Computed values

formula; space group; functional; cell volume per atom [Å3/atom]
tetragonal NbCo4Al3; P4/mmm; MACE-MPA-0 (machine-learned potential); 12.3
triclinic Sn2SiGe3Se12; P1; DFT (PBEsol); 27.3